Calculations on YAl₂N₃ in Cmc2₁ (temperature: 600 K) with r2SCAN yield a median MFP of heat-carrying phonons of 53 nm, a median vg of heat-carrying phonons of 3.9 km/s and a median lifetime of the phonons responsible for heat conduction of 12 ps.

Calculations on Ta₂Co in I4/mcm (temperature: 600 K) with r2SCAN yield a median MFP of heat-carrying phonons of 17 nm, a median vg of heat-carrying phonons of 2.3 km/s and a median lifetime of the phonons responsible for heat conduction of 8.9 ps.

Calculations on ZnIn₂SnP₄ in I4̄2m (temperature: 300 K) with r2SCAN yield a median MFP of heat-carrying phonons of 450 nm, a median vg of heat-carrying phonons of 2.5 km/s and a median lifetime of the phonons responsible for heat conduction of 170 ps.

With r²SCAN+rVV10, we obtain for Ba₂SrCaSb₂O in Immm (temperature: 300 K) a median MFP of heat-carrying phonons of 24 nm, a median vg of heat-carrying phonons of 2.1 km/s and a median lifetime of the phonons responsible for heat conduction of 11 ps.

With r2SCAN, we obtain for ZnAs in P1̄ (temperature: 300 K) a median MFP of heat-carrying phonons of 28 nm, a median vg of heat-carrying phonons of 2.2 km/s and a median lifetime of the phonons responsible for heat conduction of 13 ps.

Calculations on Cm₆HfO₁₂ in R3̄ (temperature: 300 K) with r2SCAN yield a median MFP of heat-carrying phonons of 76 nm, a median vg of heat-carrying phonons of 2.3 km/s and a median lifetime of the phonons responsible for heat conduction of 28 ps.

With r²SCAN+U, we obtain for MgTaMoO₆ in P4₂nm (temperature: 300 K) a median MFP of heat-carrying phonons of 11 nm, a median vg of heat-carrying phonons of 3.0 km/s and a median lifetime of the phonons responsible for heat conduction of 3.6 ps.

With r2SCAN, we obtain for Cu2MnGeS4 in I-42m (at 300 K) a median MFP of heat-carrying phonons of 120 nm, a median vg of heat-carrying phonons of 2.5 km/s and a median lifetime of the phonons responsible for heat conduction of 44 ps.